Computed values

Task: estimate the SG4 result for TiHf₂GeO₈ [Cmmm].
Answer: electron effective mass m* 0.97 m₀

Q: What does HSE06+D3 give for C28H24N2O4S4 [P-1]?
A: The electron effective mass m* is 2.25 m₀.

Q: What does DFT-r2SCAN give for NiRbCsC₂ [P-6m2] (remark: doubtful)?
A: The electron effective mass m* is 0.30 m₀.

Q: What does DFT-PBEsol give for TcCs₃O₄ [I-42m]?
A: The electron effective mass m* is 1.05 m₀.

Task: estimate the DFT-PBEsol result for La₂MgPbO₅ [Immm] (in the BaMgLa₂O₅ lattice).
Answer: electron effective mass m* 0.43 m₀

Q: What does DFT-HSE06 give for InGaS2Se [Cm]?
A: The electron effective mass m* is 0.22 m₀.

Q: What does GLLB-SC give for Ca₂Sr₂Sb₂S [I4/mmm]?
A: The electron effective mass m* is 0.32 m₀.

Q: What does DFT-PBEsol give for Ba2Al2O5 [P4/mmm] (at 20 GPa)?
A: The electron effective mass m* is 0.60 m₀.

Q: What does DFT-PBEsol give for rocksaline MoMgN₂ (-0.5% axial strain in the [11-20] direction)?
A: The electron effective mass m* is 0.61 m₀.

Task: estimate the SOGGA result for C₂H₇N₃S₂ [P-1] (pressure: 1 GPa).
Answer: electron effective mass m* 1.48 m₀

Task: estimate the DFT (LDA) result for davemaoite (CaSiO₃) [Pm-3m] (pressure: 9 GPa).
Answer: electron effective mass m* 0.53 m₀

Q: What does rev-vdW-DF2 give for Ga2Se2S [Cm] (on the lattice of Sb2Se2S) (remark: doubtful: the gap is so narrow that the bands may be inverted)?
A: The electron effective mass m* is 0.08 m₀.

Task: estimate the optB86b-vdW result for InScZnO4 [R3m] (+2% biaxial strain in the (0001) plane, other dimensions held).
Answer: electron effective mass m* 0.25 m₀

Task: estimate the EV93 result for TaRbP₂O₈ [C2/m] (remark: doubtful).
Answer: electron effective mass m* 1.16 m₀

Task: estimate the PBEsol+D3(BJ)+SOC result for SiS2 [I4/mcm] (on the lattice of SiSe2).
Answer: electron effective mass m* 0.84 m₀

Task: estimate the mTASK result for AlGaS2Se [Cmc21] (-0.8% biaxial strain in the (010) plane) (remark: doubtful).
Answer: electron effective mass m* 0.40 m₀

Q: What does DFT-r2SCAN give for NbLi₃O₄ [I-42m] (remark: doubtful)?
A: The electron effective mass m* is 2.96 m₀.

Q: What does DFT-PBEsol give for MnBa₂P₂O₈ [C2/m] ((001)-plane biaxial strain: +1.6%)?
A: The electron effective mass m* is 1.88 m₀.

Task: estimate the vdW-DF-cx result for Rb₂CsPO₄ [I-42m].
Answer: electron effective mass m* 0.44 m₀

Task: estimate the DFT-r2SCAN result for MnBr₂ [P4/nbm].
Answer: electron effective mass m* 0.53 m₀

Task: estimate the r2SCAN+D3(BJ) result for MoWSSe₃ [Pm] (-1.6% axial strain in the [010] direction) (remark: doubtful).
Answer: electron effective mass m* 0.61 m₀

Task: estimate the DFT-HSE06 result for ZnSiO3 [R-3c].
Answer: electron effective mass m* 0.34 m₀

Q: What does DFT-PBEsol give for Ti₃Si₂GeN₈ [Cm] (pressure: 10 GPa)?
A: The electron effective mass m* is 0.81 m₀.

Q: What does DFT-HSE06 give for Na₃TeF [Pm-3m]?
A: The electron effective mass m* is 0.25 m₀.

Task: estimate the OFR2 result for HgLi₂SiS₃Se [Cc].
Answer: electron effective mass m* 0.20 m₀

Task: estimate the MS2 result for Mo₃WS₂Te₆ [Imm2].
Answer: electron effective mass m* 0.61 m₀

Task: estimate the LAK result for Nb₆Ti₇Li₂O₃₀ [P3] (under uniaxial strain of -4.5% in the [1-100] direction, other dimensions fixed) (remark: doubtful).
Answer: electron effective mass m* 2.98 m₀

Task: estimate the DFT-r2SCAN result for AuK₃Ge₄ [Pmmn].
Answer: electron effective mass m* 0.58 m₀

Task: estimate the DFT-PBEsol result for delafossite CuLaO₂ [R-3m] ((10-10)-plane biaxial strain: -1.6%).
Answer: electron effective mass m* 0.69 m₀

Q: What does DFT-PBEsol give for zircon-type VGdO₄ (+1% axial strain in the [110] direction)?
A: The electron effective mass m* is 1.03 m₀.

Q: What does DFT-r2SCAN give for ScSiGeTaO₈ [I-4m2] ((001) biaxial strain, ε∥ = +2.4%, ε⊥ = 0) (remark: doubtful)?
A: The electron effective mass m* is 2.36 m₀.

Task: estimate the DFT-PBEsol result for Zn₂BaAs₂ [P-3m1] ((0001)-plane biaxial strain: -2%) (remark: doubtful: the gap is so narrow that the bands may be inverted).
Answer: electron effective mass m* 0.27 m₀